Task: estimate the r²SCAN result for tetragonal SrAu₂Al₂ (space group P4/nmm).
Answer: shear modulus 29 GPa and Young's modulus 79 GPa

Task: estimate the r2SCAN+rVV10, from the elastic constants result for monoclinic AgBiSnSe₃ (space group C2/m).
Answer: longitudinal sound speed of a polycrystal 3.36 km/s, shear sound speed of a polycrystal 1.59 km/s and Debye temperature from the elastic constants 179 K

Task: estimate the r²SCAN result for AgCN (space group R3m).
Answer: volume 18.2 Å³ per atom

Q: What does r²SCAN give for Li6PdBr6Cl2 (space group I4/mmm)?
A: The calculated band gap is 0.67 eV.